Simulation summary

Q: What does r2SCAN+rVV10 give for antipolar orthorhombic (Pbca) HfO2 with Be on 3.12% of the cation sites and compensating vacancies on 1.56% of the O sites (clamped to the polar phase's (001) plane at 0% biaxial strain, in its own lowest orientation, one quasi-random Hf31BeO63 cell)?
A: The effective coordination number around Be is 3.0, the average first-shell bond length of Be is 1.576 angstrom, the effective coordination number around Hf is 6.7, the average first-shell bond length of Hf is 2.130 angstrom, the effective coordination number around O is 3.3 and the average first-shell bond length of O is 2.104 angstrom.